DFT results

mTASK run on tetragonal In4GaSb5 (I-4, #82) finished: electron effective mass = 0.02 m₀
hybrid DFT (HSE06) run on tetragonal Ta2WNi (P4/mmm, #123) finished: bulk modulus B0 = 236 GPa